Calculated properties

r²SCAN gives a V_Si(H)_2 complex in the near-interface region of Si<sub>3</sub>N<sub>4</sub> on Si(001) (d<sub>int</sub> = 1.2 Å (in Si, from interface #1)) (remark: one site in one model; this method missed its lab check) a d(N-H), q = 0 of 1.031 angstrom, a N-H stretch harmonic vibrational frequency in the 0 charge state of 3120 cm⁻¹, a fundamental N-H stretch frequency (anharmonic), charge state 0 of 2849 cm⁻¹, a harmonic vibrational frequency of the N-D stretch, charge 0 of 2280 cm⁻¹ and a N-D local vibrational mode (LVM) frequency with anharmonic correction, charge state 0 of 2137 cm⁻¹.
r²SCAN predicts that N_O accompanied by added H near the interface of an a-SiO<sub>2</sub> layer on a-InGaZnO<sub>4</sub> (model #2) (depth in a-InGaZnO<sub>4</sub> = 3.5 Å, relative to interface 2) (remark: one site in one model; this method missed its lab check) has a d(N-H), q = 0 of 1.018 angstrom, a N-H stretch harmonic vibrational frequency in the 0 charge state of 3465 cm⁻¹, a fundamental N-H stretch frequency (anharmonic), charge state 0 of 3317 cm⁻¹, a harmonic vibrational frequency of the N-D stretch, charge 0 of 2532 cm⁻¹ and a N-D local vibrational mode (LVM) frequency with anharmonic correction, charge state 0 of 2452 cm⁻¹.